Calculated properties

According to r2SCAN, Zn4LaSr3 in P4/mmm has a plasma frequency of 3.75 eV, a rms Fermi velocity of 4.99 ×10⁵ m/s, a resistivity times mean free path of 18.6 ×10⁻¹⁶ Ω m², a lowest plasma frequency of 2.57 eV, a highest plasma frequency of 4.22 eV and a resistivity times mean free path along best axis of 15.1 ×10⁻¹⁶ Ω m².